DFT results

[GGA-PBEsol] orthorhombic Hf3Zr6N [Cmc21], substitutional F on the N site (F_N), 1/4 substitution: substitutional energy = 0.37 eV
[r²SCAN] Sn2Ge3C [Imm2]: formation energy per atom = 0.44 eV/atom
[HSE] tetragonal Y5SiSe4 [I4/m], neutral Se monovacancy (V_Se), 30-atom supercell, referenced to the pure elements (remark: doubtful: it includes the strain energy of another functional's geometry): formation energy E_f = 4.35 eV
[HSEsol] (11-20) trigonal Mg2HgZnS4 surface [P3m1], slab thickness = 9.9 Å: electron affinity χ = 3.75 eV
[r²SCAN] monoclinic WNb6 [C2/m]: mean interatomic distance between niobium and its 8 nearest neighbouring atoms = 2.841 angstrom
[r²SCAN] (0001) hexagonal TiZn3 surface [P63/mmc], slab thickness = 6.4 Å: surface formation energy = 1.58 J/m²
[r²SCAN] In2GaAl5As8 [Pm], Ge substituting for Al (site 5 of 5), 1 in 10: calculated maximum gap around the Fermi energy = 0.658 eV, calculated E_LUMO − E_HOMO = 0.000 eV
[GGA-PBEsol] HfTiS4, 2D sheet: electron affinity χ = 5.67 eV
[GGA-PBEsol] ZrAuCu4 [F-43m], neutral Au-on-Cu antisite, 24-atom cell, from the pure elements: formation energy E_f = 0.13 eV
[r²SCAN] (10-11) trigonal CaMg2P2O8 surface [P-3], slab thickness = 7.7 Å: electron affinity χ = 1.74 eV
[SOGGA] tetragonal La2Ir2Pt2P3 [I-4m2] (remark: doubtful: it includes the strain energy of another functional's geometry): formation energy per atom = -1.17 eV/atom
[TPSSh] orthorhombic barium metasilicate, substitutional Ge on the Si site (Ge_Si), 12.5% Ge doping: calculated maximum gap around the Fermi energy = 5.734 eV, calculated E_LUMO − E_HOMO = 5.734 eV
[HSE] TaAs2 [C2/m], neutral O interstitial, 36-atom cell: calculated E_LUMO − E_HOMO = 0.030 eV
[r²SCAN] trigonal CaAlSiH [P3m1]: cell volume per atom = 17.4 Å3/atom
[r²SCAN] (001) monoclinic copper(II) tungstate surface [P21/c], slab thickness = 7.9 Å (remark: not the ground state): surface formation energy = 0.78 J/m²
[r²SCAN] trigonal MgZn5Se2Te4 [P3m1]: lattice parameter along the a axis = 4.245 angstrom, c-axis lattice parameter = 21.05 angstrom
[r²SCAN] Ba2IrO3 [Immm], (010) surface, 4.0 Å film (remark: doubtful): work function Φ = 1.66 eV
[PBEsol+D3] rhombohedral LiAuBr2 [R-3m] (remark: doubtful: it relaxed to a cell whose proportions differ from the given one's by over 8%): directional harmonic mean hole mass ⟨1/mh*⟩⁻¹ = 1.105 m_e
[r2SCAN-L] tetragonal Cs2TlTiBr6 [I4/mmm]: largest on-site spin moment = 0.872 Bohr magnetons
[PET-OMat-S (machine-learned potential)] Ta4FeZn [P4/mcc]: compression modulus = 179 GPa
[TM] orthorhombic Zr3Ge2SiN8 [Imm2], neutral native Si interstitial (Si_i), 28-atom supercell, referenced to the pure elements (remark: doubtful: it includes the strain energy of another functional's geometry): formation energy E_f = -1.42 eV
[r²SCAN] monoclinic Mg2MnO3 [C2/m], substitutional In on the Mg site (In_Mg), 1/8 substitution (remark: doubtful): total spin moment per cell = 0.005 Bohr magnetons, largest on-site spin moment = 4.231 Bohr magnetons
[r²SCAN] monoclinic barium molybdate [C2/c], substitutional Ir on the Mo site (Ir_Mo), 1/4 substitution: calculated maximum gap around the Fermi energy = 1.624 eV, calculated E_LUMO − E_HOMO = 0.715 eV [lab value: undoped BaMoO4 (scheelite, I41/a): optical gap 4.5 eV (powder, ball-milled 5 h at 500 rpm, crystallite size 24 nm, UV-Vis absorption)]
[PET-OMat-S (machine-learned potential)] Zr4NiGa [P4/mcc]: cell volume per atom = 19.4 Å3/atom
[r2SCAN+D3(BJ)] monoclinic SnWMoS6 [Cm], 2D sheet, layer count 1: CBM effective mass = 0.77 m_e
[DFT-LDA] In3Sn [Pm-3m]: cell volume per atom = 25.1 Å3/atom
[GGA-PBEsol] tetragonal SrAl3Si [I4mm], neutral Sr monovacancy (V_Sr), 45-atom supercell, referenced to the pure elements: formation energy E_f = 2.42 eV
[GGA-PBEsol] monoclinic Co3PtNi2 [C2/m]: longitudinal sound velocity vl (polycrystalline) = 5.758 km s⁻¹, aggregate shear-wave velocity VS = 3.110 km s⁻¹, θD from the mean sound velocity = 460.1 K
[GGA-PBEsol] MnFe2Ni [P3m1]: near-Fermi-level density of states (DOS, window half-width ≈ 0.2 eV) = 1.241 states/eV per atom, Fermi-surface average of vF = 2.623 10⁵ m/s, spin polarisation near the Fermi level = -14.02 %, Hill-averaged shear modulus GH = 141.4 GPa, VRH Young's modulus = 358.1 GPa, elastic stiffness constant C11 = 467.1 GPa
[rev-vdW-DF2] rhombohedral Pt2NiSi4 [R-3m], neutral Pt antisite on the Si site (Pt_Si) (9-fold site), 28-atom supercell, referenced to the pure elements (remark: doubtful: it includes the strain energy of another functional's geometry): formation energy E_f = 0.39 eV
[r2SCAN+D3(BJ)-ATM] LaScTiIr2 [I-4m2], (100) surface, 8.5 Å film: near-Fermi-level density of states (DOS, window half-width ≈ 0.2 eV) = 0.924 states/eV per atom
[HISS+SOC] monoclinic AuTlBr4 [C2/m], 2D sheet, number of layers: 3: calculated smallest direct gap = 2.184 eV